1. ordered MoS1.5Se0.5, 2D sheet: GGA-PBEsol (remark: doubtful) electron affinity 3.84 eV
2. Sn3GeS8, sheet, +1% uniaxial strain along a shortest lattice vector: GGA-PBE electron affinity 5.86 eV
3. Ga4Se3S, sheet, +0.5% biaxial strain in its plane: SCAN electron affinity 3.69 eV
4. ordered Cd0.75Zn0.25Br2, 2D sheet: RPBE electron affinity 3.25 eV
5. ZnO, sheet, on the lattice of NiO: DFT-LDA electron affinity 3.02 eV
6. ordered W0.5Mo0.5S2, 2D sheet, ΔL/L_0 = +3% along the in-plane direction orthogonal to a shortest lattice vector, other dimensions clamped: HSE03 electron affinity 4.16 eV
7. antimony triselenide (Sb2Se3), 2D sheet: GGA-PBE electron affinity 4.45 eV
8. ordered InSe0.5S0.5, 2D sheet, both in-plane lattice constants changed by +1%: GGA-PBE (remark: doubtful) electron affinity 4.58 eV